Calculated properties

| compound | space group | case | theory | net moment [μB/atom] |
|---|---|---|---|---|
| NiTiBaAs2 | I-4m2 | (100) surface, 12.0 Å slab | DFT-r2SCAN | 0.11 |